clean (-111) face of HfO2 in the monoclinic phase, surface Hf atom (bonded to 6 O, and to Cl of the adsorbate; 0.9 Å below the adsorbate-free surface's top heavy atom; one of 3 alike) beside intact adsorbed Si2Cl6, coverage 0.76 × 10¹⁴ cm⁻² | r2SCAN ΔSCF on r2SCAN+rVV10 geometries (remark: its lab check passed, but had no case like this; at best metastable, as a reacted form is lower; less sure for a transition metal in a compound) | core-level Hf 4f7/2 binding-energy shift (relative to the substrate's own line): 0.20 eV | initial-state part of the Hf 4f7/2 shift (relative to the substrate's own line): 0.19 eV | final-state (screening) part of the Hf 4f7/2 shift (relative to the substrate's own line): 0.01 eV